compound & space group & method & computed least direct gap by G0W0 with spin-orbit coupling [eV] & computed excess of the least direct gap over the band gap by G0W0 with spin-orbit coupling [eV] \\
\hline
half-Heusler NbRuSb & F-43m & G₀W₀@r²SCAN (with r²SCAN's spin-orbit coupling added) & 1.67 & 1.10 \\
HgAg2GeSe2S2 & #5 & G₀W₀@r²SCAN (with r²SCAN's spin-orbit coupling added) & 1.05 & 0.00 \\
indium niobate & #13 & G₀W₀@r²SCAN (with r²SCAN's spin-orbit coupling added) & 5.20 & 0.11 \\
GaZn2AgS4 & #82 & G₀W₀@r²SCAN (with r²SCAN's spin-orbit coupling added) & 2.60 & 0.00 \\
magnesium hexafluorosilicate & #148 & G₀W₀@r²SCAN & 13.92 & 0.00 \\
Na2Zn2Se3 & C2/c & G₀W₀@r²SCAN (with r²SCAN's spin-orbit coupling added) & 3.14 & 0.00 \\
defect chalcopyrite In2HgTe4 & #82 & G₀W₀@r²SCAN (with r²SCAN's spin-orbit coupling added) & 1.18 & 0.00 \\
Ca4N2S & #62 & G₀W₀@r²SCAN & 3.17 & 0.00 \\
Cd5SeS4 & R3m & G₀W₀@r²SCAN (with r²SCAN's spin-orbit coupling added) & 1.89 & 0.00 \\
dolomite-type SrSnB2O6 & - & G₀W₀@r²SCAN (with r²SCAN's spin-orbit coupling added) & 7.44 & 0.52 \\
GeSb2Se4 & R-3m & G₀W₀@r²SCAN (with r²SCAN's spin-orbit coupling added) & 0.41 & 0.00 \\
chalcopyrite MgSiAs2 & I-42d & G₀W₀@r²SCAN (with r²SCAN's spin-orbit coupling added) & 2.08 & 0.00 \\
silicon tetrafluoride & #217 & G₀W₀@r²SCAN & 14.82 & 0.86 \\
BiLa3O6 & #63 & G₀W₀@r²SCAN (with r²SCAN's spin-orbit coupling added) & 4.69 & 0.00 \\
Sn2Zn2Sb3P & #5 & G₀W₀@r²SCAN (with r²SCAN's spin-orbit coupling added) & 0.44 & 0.00 \\
CdC6H6O6N2·5H2O & #15 & G₀W₀@r²SCAN (with r²SCAN's spin-orbit coupling added) & 7.23 & 0.00 \\